DFT results

Q: What does HSE06 give for a neutral missing Cu atom in Ac2CoCuO6 [C2/m] (periodic cell with 40 atoms)?
A: The maximum atom-resolved spin moment is 2.083 μ_B.

Q: What does GW (G0W0@r²SCAN) give for HfTi2GeO8 [Pm]?
A: The calculated maximum gap around the Fermi energy is 5.247 eV and the calculated E_gap (HOMO-LUMO) is 5.247 eV.

Task: estimate the rSCAN result for Ge2MoSi2V [Aem2].
Answer: N(E) within ~0.4 eV of EF 0.326 states/eV per atom

Task: estimate the HSEsol result for neutral antisite Al on the Cu sublattice in Al2Cu2HfPd2Zr [P-4m2] (periodic cell with 32 atoms).
Answer: N(E) within ~0.4 eV of EF 0.219 states/eV per atom

Q: What does r2SCAN give for a neutral missing Ta atom in Fe3SnTa2 [P63/mmc] (supercell size: 36 atoms, reference: pure elements)?
A: The defect formation enthalpy ΔHf is 2.87 eV.

Q: What does GLLB-SC give for Ge6PbSi4Sn [C2]?
A: The hole effective mass (harmonic mean over directions) is 0.095 m_0.

Task: estimate the LDA result for the (110) surface of Ag4CuAl3 [P2/m] (4.9 Å film) (remark: doubtful: it includes the strain energy of another functional's geometry).
Answer: surface energy per unit area 1.12 J m⁻²

Q: What does r2SCAN give for the (11-20) face of AlGa3P2Sb2 [P3m1] (thickness t = 8.2 Å)?
A: The VBM depth below vacuum is 5.22 eV.

Task: estimate the r2SCAN result for Pt5SbSn [P4/mmm].
Answer: N(E) within ~0.4 eV of EF 0.357 states/eV per atom

Task: estimate the HSE06 result for the (010) face of Hg3S2Se [Cmc21] (thickness t = 3.6 Å).
Answer: VBM depth below vacuum 5.84 eV

Q: What does r2SCAN give for the (11-20) face of CHfInNb [P-3m1] (thickness t = 4.8 Å)?
A: The surface energy per unit area is 2.22 J m⁻².

Q: What does optB86b-vdW give for a 2D slab of PtS9SeSn4 [Cm] (1L nanosheet) (remark: doubtful)?
A: The electron affinity (EA) is 5.09 eV.